Task: estimate the r2SCAN result for a Ga atom (bonded to 5 O; 3.56 Å from the defect) at an O vacancy holding two H (charge 0; as two H on metals; the missing O was bonded to 2 In and 1 Ga; nearest metals In at 2.0 Å, Ga at 2.0 Å, In at 2.9 Å, Ga at 3.6 Å and Ga at 3.9 Å) in amorphous InGaZnO4 (remark: not checked against measurements; a learned potential made the glass; includes a lasting rearrangement of the glass; with the core hole its sign may differ).
Answer: initial-state contribution to the Ga 1s binding energy shift from the average over Ga atoms in the defect-free film 0.06 eV and change in the atom's initial-state Ga 1s binding energy on introducing the defect 0.24 eV

Q: What does r2SCAN give for substitutional vanadium on the Si site in low quartz (SiO2) (net spin 1 μB at charge 0 and 2 μB at charge -1) (remark: such energies were too low in their lab check)?
A: The vertical PL energy, conduction band electron captured by the defect at q = 0 is 1.02 eV, the E_abs for electron photoemission to the conduction band from q = -1 (vertical) is 3.44 eV, the vertical emission energy for radiative hole capture at charge state -1 is 3.16 eV and the Franck-Condon photoionization energy for hole release from charge 0 is 5.58 eV.